First-principles data

Compound; Space group; System; Theory; Remark; Specific surface energy [J/m^2]
Y2Zr2O7 (yttrium zirconate); #12; (010) surface plane, 4.7-Å-thick slab; r2SCAN; -; 1.37
BaThSb2 (10-10); #166; 9.3-Å-thick slab; HISS; doubtful: it includes the strain energy of another functional's geometry; 1.24
La2CrAl3 (10-10); #194; 4.9-Å-thick slab; HSE06; doubtful: it includes the strain energy of another functional's geometry; 0.96
AgCrTe2 (10-10); #166; 4.5-Å-thick slab; HSE06; doubtful: it includes the strain energy of another functional's geometry; 0.47
InSn; Pmmn; (001) surface, 6.7 Å film; rev-vdW-DF2; doubtful: it includes the strain energy of another functional's geometry; 0.45
SrTeO4 (strontium tellurate); #60; (001) surface plane, 7.6-Å-thick slab; r²SCAN+D3(BJ)-ATM; -; 1.02
ordered Ba0.5Ca0.5CuSi (11-20); #164; 6.1-Å-thick slab; LDA; doubtful: it includes the strain energy of another functional's geometry; 1.07
BeZn4S5 (11-20); #160; 7.4-Å-thick slab; PET-MAD-S 1.6 (machine-learned potential); -; 0.50
La2Sc2Sb2P (100); #139; 9.6-Å-thick slab; PBEsol; -; 0.85
BaCu2Ga5 (010); #71; 10.6-Å-thick slab; PET-OMat-S (machine-learned potential); -; 0.76
AlN (aluminum nitride); #136; (110) surface plane, 13.1-Å-thick slab; r2SCAN; -; 2.59
HfPo (10-10); #194; 9.6-Å-thick slab; r²SCAN+SOC; doubtful: it includes the strain energy of another functional's geometry; 0.35